r²SCAN run on Y8Ge5Te in #82 finished: density of states N(E) averaged over approximately E_F ± 0.4 eV = 0.664 states/eV per atom
OFR2 run on Cd12Be3As2Se13 in #1, near configuration (remark: doubtful: it includes the strain energy of another functional's geometry) finished: pair interaction energy E_int (negative values indicate attraction) = -0.973 eV
SevenNet-0 (machine-learned potential) run on WNb2Si2 in #127 finished: Voigt–Reuss–Hill shear modulus = 45.90 GPa, polycrystalline Young's modulus (Hill) = 127.2 GPa, elastic tensor component C11 = 242.0 GPa, elastic tensor component C12 = 154.0 GPa, elastic tensor component C13 = 166.8 GPa, elastic tensor component C33 = 206.1 GPa
HISS run on (010)-oriented Al5Cu4Co surface in #12, slab thickness = 4.0 Å finished: net magnetic moment μ = 0.16 μ_B/atom
r²SCAN run on AlGaS2Se in #8 finished: volume per atom = 23.1 Å3/atom
OFR2 run on CoPtO2 in #166, Al_Pt, 1 of 7 replaced (remark: doubtful: it includes the strain energy of another functional's geometry) finished: substitution energy E_sub = -2.69 eV
r²SCAN run on Cu2Rh7Sr3 in #12, neutral V_Rh (7-fold site), 36 atoms/cell finished: density of states N(E) averaged over approximately E_F ± 0.4 eV = 0.975 states/eV per atom
r²SCAN run on Tl2LaRbBr6 in #146 finished: formation energy from the elements = -1.81 eV per atom
HSE run on In3BP4 in #25 finished: calculated band gap E_g = 1.12 eV
GGA-PBEsol run on alpha-OsP4 in #14, neutral V_P (next to 2 Os and 2 P), P-rich case, periodic cell with 30 atoms finished: energy of formation = 3.55 eV
PBEsol+D3 run on (11-20)-oriented CsO3Br surface in #160, slab thickness = 6.4 Å finished: electron affinity = 1.29 eV
r²SCAN run on B11 AuTi in #129, Li_Ti, 1 of 16 replaced finished: substitution energy E_sub = 1.29 eV
HSE06+D3(BJ) run on Pt3Sn2S2Se8 in #156, neutral Sn_Se (site 1 of 8), 45-site supercell, all Δμ = 0 relative to the elemental phases (remark: doubtful: it includes the strain energy of another functional's geometry) finished: energy of formation = 1.47 eV
rev-vdW-DF2 run on ordered WS1.5Se0.5 in #11, atomically thin sheet, 2-layer finished: electron affinity = 3.87 eV
GGA-PBEsol run on Sn3Mg6Sr2 in #157, neutral Mg_Sn, 33 atoms/cell finished: density of states N(E) averaged over approximately E_F ± 0.4 eV = 0.380 states/eV per atom
HSE run on Sc3Pd2Al3Si in P-62m (remark: doubtful: it includes the strain energy of another functional's geometry) finished: formation energy from the elements = -0.85 eV per atom
r²SCAN run on Zn3Sr3SiGe2 in #155 finished: volume per atom = 24.4 Å3/atom
r²SCAN run on LaMn2SiN in Cmcm, Bi substituting for Mn, 1 in 12 (remark: not the ground state; doubtful) finished: density of states N(E) averaged over approximately E_F ± 0.4 eV = 0.516 states/eV per atom, spin polarization around the Fermi energy = -4.54 %, total spin magnetic moment of the cell = 13.61 μ_B, maximum local spin moment = 3.425 μ_B
r²SCAN run on (110)-oriented PtCo2Fe surface in #99, slab thickness = 5.6 Å finished: density of states N(E) averaged over approximately E_F ± 0.2 eV = 0.914 states/eV per atom, spin polarization around the Fermi energy = -64.07 %, maximum local spin moment = 3.194 μ_B
PET-MAD-S 1.6 (machine-learned potential) run on ZnCuMg6 in #139 (remark: without LO-TO splitting) finished: highest-frequency Γ mode without LO–TO splitting = 259 cm-1
optPBE-vdW run on (001)-oriented In6Zr5Y surface in #71, slab thickness = 13.4 Å (remark: doubtful: it includes the strain energy of another functional's geometry) finished: surface energy γ = 1.31 J/m^2
r²SCAN run on (10-10)-oriented In3AuYb3Ge2 surface in #189, slab thickness = 18.9 Å finished: work function φ = 3.25 eV
r²SCAN run on InCuAu in #139 finished: density of states N(E) averaged over approximately E_F ± 0.2 eV = 0.313 states/eV per atom
r²SCAN run on ThOsSi3 in I4mm, (100) surface, 10.5 Å film finished: work function φ = 4.13 eV
r²SCAN run on AuPdLa2Mg4 in #38, Pt_Au, 1 of 4 replaced finished: substitution energy E_sub = -0.86 eV
r²SCAN run on (100)-oriented Sn2Ag2La surface in #139, slab thickness = 9.0 Å finished: calculated band gap E_g = 0.00 eV
HSE run on (001)-oriented Cu3Ag surface in #74, slab thickness = 14.8 Å (remark: doubtful: it includes the strain energy of another functional's geometry) finished: surface energy γ = 0.92 J/m^2
GGA-PBEsol run on (100)-oriented Sn2IrRhCa surface in #129, slab thickness = 6.6 Å finished: surface energy γ = 1.15 J/m^2
HSE run on ordered ZrIrSi0.5Ge0.5 in #31 finished: bulk modulus = 213 GPa
r²SCAN run on VPt3 in Pm-3m, Mn substituting for V, 1 in 8 finished: substitution energy E_sub = -0.29 eV
r2SCAN+rVV10 run on NbMo2VSe8 in #187, neutral v_Se (site 1 of 4), 36 atoms/cell finished: density of states N(E) averaged over approximately E_F ± 0.4 eV = 0.345 states/eV per atom, spin polarization around the Fermi energy = -0.16 %, total spin magnetic moment of the cell = 3.04 μ_B, maximum local spin moment = 1.140 μ_B
HSE run on SnMg3SrN4 in #8, neutral V_N (site 3 of 4), 27-site supercell, all Δμ = 0 relative to the elemental phases (remark: doubtful: it includes the strain energy of another functional's geometry) finished: energy of formation = 3.31 eV